First-principles data

Within r2SCAN+rVV10, Y7OsBr12 (space group R-3) is found to have a shortest Y–Os distance of 2.66 Å and a shortest Y–Br distance of 2.82 Å.
InSbO4 (space group #65) was studied in r2SCAN, where its Sb 5p PDOS per atom integrated over occupied states equals 1.1, its centre of gravity of the occupied Sb 5p states with respect to the top of the valence band equals -4.63 eV, its O 2p PDOS per atom integrated over occupied states equals 5.0 and its centre of gravity of the occupied O 2p states with respect to the top of the valence band equals -2.42 eV.
Within r2SCAN, Ba2La2MgTi3O12 (space group #147) is found to have a me* in the ab plane of 1.2 m_e.
Li2TlBiBr6 (space group R-3) was studied in r2SCAN+rVV10, where its volume per atom equals 32.5 Å³/atom.
Within HSE06, Cs2CeAg2Se4 (space group #12) is found to have a calculated VBM–CBM gap of 1.17 eV.
Within r2SCAN+rVV10 shifted to the HSE06 gap, C30H8F10N4 (space group #2) is found to have a RI at 589 nm (vibration direction 25° from b) of 1.77, a 589 nm refractive index for polarization 18° off the c-axis of 2.36 and a refractive index n at 40° from [100] (λ = 589 nm) of 3.61.
Mn2FeTaO6 (space group #146) was studied in r2SCAN+U, where its 15 component of the elastic stiffness tensor in Voigt notation equals 0.3 GPa.
Within r2SCAN+rVV10, Tl3PS4 (space group #62) is found to have an electron effective mass mn* (density of states) of 2.4 m_e, a conduction band effective density of states Nc at 300 K of 9.6e+19 per cm³, a ΔE to next CB of 0.00 eV, an effective mass (holes) of 1.1 m_e, a valence band DOS mass of 2.3 m_e and an effective density of states in the valence band at 300 K of 8.6e+19 per cm³.
Mg2Pt3Sn2 (space group #160) was studied in r2SCAN, where its orbital-resolved DOS at EF for Pt 5d (eV⁻¹ per Pt atom) equals 0.32, its orbital-resolved DOS at EF for Sn 5s (eV⁻¹ per Sn atom) equals 0.11 and its orbital-resolved DOS at EF for Sn 5p (eV⁻¹ per Sn atom) equals 0.46.
Cu3In3O8 (space group #14) was studied in r2SCAN, where its K/G equals 2.62, its longitudinal speed of sound equals 5.83 km/s, its vt equals 2.94 km/s, its average elastic wave velocity vm equals 3.29 km/s, its θD equals 427 K and its κL,min equals 1.2 W/m-K.
CsErS2 (space group #166) was studied in HSE06 (remark: 4f levels left out), where its calculated VBM–CBM gap equals 3.00 eV.
RbNa2PS4 (space group #114) was studied in r2SCAN + spin-orbit coupling, where its VB spin splitting equals 7 meV, its linear-in-k valence-band spin-splitting parameter equals 0.07 eV Å and its conduction-band spin splitting Δc equals 0.00 meV.
Ca8Y (space group #139) was studied in r2SCAN, where its unscreened plasma frequency equals 2.04 eV, its root-mean-square Fermi velocity equals 2.39 ×10⁵ m/s, its ρλ equals 30.6 ×10⁻¹⁶ Ω m², its minimum unscreened plasma frequency equals 1.97 eV, its ωp,max equals 2.18 eV and its ρλ along the most favorable axis equals 27.6 ×10⁻¹⁶ Ω m².
Within r2SCAN, SrLa5Au6 (space group #65) is found to have an orbital-resolved DOS at EF for Sr 4d (eV⁻¹ per Sr atom) of 0.54, an orbital-resolved DOS at EF for La 5d (eV⁻¹ per La atom) of 0.95, an orbital-resolved DOS at EF for La 4f (eV⁻¹ per La atom) of 0.14 and an orbital-resolved DOS at EF for Au 5d (eV⁻¹ per Au atom) of 0.097.
Within r2SCAN, Sc4PdAgZn2 (space group #166) is found to have a Sc 3d PDOS per atom integrated over occupied states of 2.0, a barycentre of the filled part of the Sc 3d band referenced to the Fermi energy of -1.79 eV, a Pd 4d PDOS per atom integrated over occupied states of 9.3, a barycentre of the filled part of the Pd 4d band referenced to the Fermi energy of -3.64 eV, an Ag 4d PDOS per atom integrated over occupied states of 9.7 and a barycentre of the filled part of the Ag 4d band referenced to the Fermi energy of -5.37 eV.
HfPdPtAu (space group #119) was studied in r2SCAN, where its volume per atom equals 16.6 Å³/atom.
Within r2SCAN, ZrMnAs (space group #139) is found to have an EFG tensor eigenvalue Vzz for Zr of -5.06 ×10²¹ V/m², a Zr quadrupolar asymmetry parameter ηQ of 0.00, an absolute value of eQV_zz/h at the zirconium nucleus of 21.5 MHz, a highest pure quadrupole resonance frequency of zirconium of 6.46 MHz, an EFG tensor eigenvalue Vzz for Mn of -3.28 ×10²¹ V/m² and a Mn quadrupolar asymmetry parameter ηQ of 0.42.
TlPbBiCl6 (space group #163) was studied in r2SCAN+rVV10, where its absolute value of eQV_zz/h at the bismuth nucleus equals 23.6 MHz, its highest pure quadrupole resonance frequency of bismuth equals 3.93 MHz, its EFG tensor eigenvalue Vzz for Cl equals -7.63 ×10²¹ V/m², its Cl quadrupolar asymmetry parameter ηQ equals 0.92, its absolute value of eQV_zz/h at the chlorine nucleus equals 15.1 MHz and its highest pure quadrupole resonance frequency of chlorine equals 8.54 MHz.
K3VS4 (space group Pnma) was studied in r2SCAN+rVV10 shifted to the HSE06 gap, where its refractive index along the a axis at 589 nm equals 2.38, its RI at 589 nm (along b) equals 2.42 and its c-axis refractive index at 589 nm equals 2.36.
Sr2SnGeSe4 (space group #10) was studied in r2SCAN+rVV10, where its Sn 5s PDOS per atom integrated over occupied states equals 1.9, its centre of gravity of the occupied Sn 5s states with respect to the top of the valence band equals -5.21 eV, its Sn 5p PDOS per atom integrated over occupied states equals 1.7, its Ge 4s PDOS per atom integrated over occupied states equals 2.0, its centre of gravity of the occupied Ge 4s states with respect to the top of the valence band equals -6.92 eV and its Ge 4p PDOS per atom integrated over occupied states equals 1.7.
Within r2SCAN, YAgZn11 (space group C2/m) is found to have a real part of the dielectric constant at a wavelength of 633 nm of -6.5 and an ε″(633 nm) of 26.
Ba2HfF8 (space group Cm) was studied in r2SCAN + spin-orbit coupling, where its VB spin splitting equals 3 meV and its conduction-band spin splitting Δc equals 3 meV.
Within r2SCAN+U+rVV10, AgMnScBr6 (space group #163) is found to have an EFG tensor eigenvalue Vzz for Ag of -0.79 ×10²¹ V/m², an Ag quadrupolar asymmetry parameter ηQ of 0.00, an EFG tensor eigenvalue Vzz for Mn of 0.146 ×10²¹ V/m², a Mn quadrupolar asymmetry parameter ηQ of 0.00, an absolute value of eQV_zz/h at the manganese nucleus of 1.17 MHz and a highest pure quadrupole resonance frequency of manganese of 0.350 MHz.
Ba2Co(SeO3)2Cl2 (space group #58) was studied in r2SCAN+U, where its energy offset ΔE to the next same-spin valence band equals 0.00 eV.
MgNi3Si2 (space group P63/mmc) was studied in r2SCAN, where its interband part of Im ε(ω) at a photon energy of 0.5 eV equals 32, its interband part of Im ε(ω) at a photon energy of 0.75 eV equals 28, its interband part of Im ε(ω) at a photon energy of 1 eV equals 21, its interband part of Im ε(ω) at a photon energy of 1.25 eV equals 19, its interband part of Im ε(ω) at a photon energy of 1.5 eV equals 23 and its interband part of Im ε(ω) at a photon energy of 2 eV equals 13.
C2H6AlF4N5 (space group #43) was studied in r2SCAN+rVV10, where its H 1s PDOS per atom integrated over occupied states equals 0.4, its centre of gravity of the occupied H 1s states with respect to the top of the valence band equals -8.49 eV, its F 2p PDOS per atom integrated over occupied states equals 5.7 and its centre of gravity of the occupied F 2p states with respect to the top of the valence band equals -5.09 eV.
BiBO3 (space group P21/c) was studied in r2SCAN, where its hydrostatic bulk modulus equals 60.7 GPa.
Zr2ON2 (space group #5) was studied in r2SCAN, where its mean Bader atomic volume of zirconium equals 10.9 Å³, its mean Bader atomic volume of oxygen equals 13.4 Å³ and its mean Bader atomic volume of nitrogen equals 14.6 Å³.
Co2Al3 (space group #139) was studied in r2SCAN, where its logarithmic derivative of the magnetic moment with respect to volume equals 1.50 and its hydrostatic bulk modulus equals 160 GPa.
PdAu3Zn2 (space group C2/m) was studied in r2SCAN, where its N(EF) equals 0.28 per eV per atom.
Within r2SCAN shifted to the HSE06 gap, Rb2BaIrO5 (space group #71) is found to have a calculated absorption edge offset above Eg of 0.20 eV, a threshold energy for direct absorption of 10 per micrometer of 2.39 eV, an α_direct at λ = 589 nm of 1.1 per μm and a theoretical maximum power conversion efficiency of a 0.5 μm thick solar cell from direct absorption of 15.1 %.
Sr2ScSbO6 (space group C2/m) was studied in r2SCAN, where its electron mass in a direction 2° away from the perpendicular to the b–c plane equals 0.59 m_e, its electron effective mass along the b axis equals 0.63 m_e and its electron effective mass at 2° from the c axis equals 0.64 m_e.